formula, symmetry, experiment, functional, shear modulus of elasticity [GPa], Young's modulus E [GPa]
rutile SnO2, P42/mnm, "shear modulus 101.7 GPa, Young's modulus 263 GPa (298 K)", r2SCAN meta-GGA, 98, 255
rhombohedral PtP2, "R-3m, rhombohedral", -, r2SCAN+D4, 68, 179
orthorhombic Ag3PS4, "Pmn21, orthorhombic", -, r2SCAN+rVV10, 14, 40
delafossite CuInO2, -, -, r2SCAN+U+rVV10, 38, 104
tetragonal ZnBeGeSiN4, "I-4, tetragonal", -, r2SCAN meta-GGA, 139, 341
trigonal AlSiAs, "P3m1, trigonal", -, r2SCAN meta-GGA, 51, 126
NaLuMg2Cd4Te8, P-3m1, -, r2SCAN+rVV10, 14, 37
trigonal Sc2Hf2C3Cl2, "P-3m1, trigonal", -, r2SCAN meta-GGA, 36, 90
orthorhombic KHgSbTe3, "Pmn21, orthorhombic", -, r2SCAN meta-GGA, 5, 14
cubic Rb2MgMnF6, "Fm-3m, cubic", -, r2SCAN+U, 41, 104
orthorhombic ZnZrN2, "Pmc21, orthorhombic", -, r2SCAN meta-GGA, 44.5, 121
tetragonal HfTa4C4, "I4/m, tetragonal", -, r2SCAN meta-GGA, 159, 396
NaMgCl3, Pnma, -, r2SCAN meta-GGA, 20, 51
orthorhombic BeSc2TiO6, "Pnma, orthorhombic", -, r2SCAN meta-GGA, 97, 249
monoclinic CdZnInSbTe2, "Cm, monoclinic", -, r2SCAN+rVV10, 19, 50
orthorhombic AlOF, "Cmcm, orthorhombic", -, r2SCAN meta-GGA, 67, 171
trigonal AgAuInSb, "P3m1, trigonal", -, DFT-LDA, 25, 70
tetragonal CuAlO2, "I-4m2, tetragonal", -, r2SCAN meta-GGA, 31, 86
monoclinic BiTe2, "C2/m, monoclinic", -, r2SCAN+rVV10, 13, 33
monoclinic Sr2YFeO6, "P21/c, monoclinic", -, r2SCAN+U, 65, 170
trigonal Sb2As4Te3, "P-3m1, trigonal", -, r2SCAN+D4, 24, 60
rhombohedral TiNb3O6, "R-3, rhombohedral", -, r2SCAN+U, 79, 204
cubic La4InS3, "Pm-3m, cubic", -, GGA-PBEsol, 40, 100
cubic Co7Pt, "Fm-3m, cubic", -, r2SCAN meta-GGA, 100, 259
tetragonal Ta3W2, "I4/mmm, tetragonal", "Ta0.6W0.4 (alloy, Im-3m): Young's modulus 290 GPa (polycrystal, powder metallurgy, read from smoothed curve)", r2SCAN+rVV10, 68, 186
orthorhombic RuWO4, "P21212, orthorhombic", -, r2SCAN+U, 137, 348
rhombohedral Sr3La2Ge2S4, "R-3m, rhombohedral", -, r2SCAN+rVV10, 34, 86
hexagonal LaY3Rh3PtSbTe3, "P63mc, hexagonal", -, r2SCAN+rVV10, 42, 110
Mg6Ti3O5N4, P-3m1, -, r2SCAN meta-GGA, 154, 368
PbAs, P63/mmc, -, DFT-LDA, 26, 68
orthorhombic ZrCoP, "Pnma, orthorhombic", -, GGA-PBEsol, 128, 321
tetragonal Li2CuVSe4, "P-42m, tetragonal", -, r2SCAN meta-GGA, 8, 19